Computed values

r²SCAN on r²SCAN+rVV10 geometries run on pristine NiSi(010) in the Pnma setting with b as the smallest lattice parameter, surface Si atom (bonded to H, 4 Ni and Si; 0.2 Å above the adsorbate-free surface's top heavy atom) beside reacted BuSH (split into C4H9S (on Si) and H (on Si)), surface concentration Γ = 0.89 nm⁻² (remark: the thin slab distorts; the surface is metastable, as it has a lower form; other products may be lower) finished: Bader charge of Si (ground state) = 0.96 e, Bader charge of Si (with the core hole, counting its charge) = 0.03 e
r2SCAN run on wurtzite AlN, complex formed by Si replacing Al and Si replacing Al, charge 0, atom: Si with 4 N at 1.71 to 1.80 Å, part of the defect finished: Bader charge of Si (ground state) = 3.02 e
r²SCAN on r²SCAN+rVV10 geometries run on amorphous SiO2 with 4.1 F atoms/nm², surface Si atom (bonded to F and 3 O, and to N of the adsorbate; 1.4 Å below the adsorbate-free surface's top heavy atom) beside intact adsorbed NH3, surface concentration Γ = 0.69 nm⁻² (remark: one small patch, and a learned potential made the glass; the surface is metastable, as it has a lower form) finished: Bader charge of Si (ground state) = 3.25 e, Bader charge of Si (with the core hole, counting its charge) = 3.45 e
r²SCAN on r²SCAN+rVV10 geometries run on H-terminated Si(110) (one H per top-layer Si atom), surface Si atom (bonded to H and 2 Si, and to O of the adsorbate; 1.4 Å above the adsorbate-free surface's top heavy atom) beside reacted RuO4 (split into HO3Ru (with H from the slab, on Si) and O (on Si)), surface concentration Γ = 0.80 nm⁻² (remark: other products may be lower) finished: Bader charge of Si (ground state) = 1.89 e, Bader charge of Si (with the core hole, counting its charge) = 0.62 e
r²SCAN on r²SCAN+rVV10 geometries run on adsorbate-free Mo(110), Si atom (in BrSi; bonded to Br, and to 4 Mo of the surface) of reacted SiBr4 (split into BrSi (on Mo) and 3 × Br (on Mo)), surface concentration Γ = 0.89 nm⁻² (remark: other products may be lower) finished: Bader charge of Si (ground state) = 0.24 e, Bader charge of Si (with the core hole, counting its charge) = -0.44 e, adsorbate's gain of Bader electrons with the core hole (which overstates the charge transfer) = 1.37
r²SCAN on r²SCAN+rVV10 geometries run on bare Si0.5Ge0.5(100), with buckled dimers (p(2×2)), surface Si atom (bonded to 2 Si and Ge, and to F of the adsorbate; 0.5 Å below the adsorbate-free surface's top heavy atom) beside reacted SF6 (split into F3S (on Ge), F (on Ge) and 2 × F (on Si)), coverage 0.82 per nm² (remark: one random arrangement of the alloy; other products may be lower) finished: Bader charge of Si (ground state) = 0.92 e, Bader charge of Si (with the core hole, counting its charge) = -0.03 e
r²SCAN on r²SCAN+rVV10 geometries run on bare monoclinic HfO2(001), Si atom (bonded to 3 Cl and Si) of intact adsorbed Si2Cl6, coverage 0.95 per nm² (remark: the surface is metastable, as it has a lower form; at best metastable, as a reacted form is lower) finished: Bader charge of Si (ground state) = 1.72 e, Bader charge of Si (with the core hole, counting its charge) = 1.30 e, adsorbate's gain of Bader electrons with the core hole (which overstates the charge transfer) = 0.21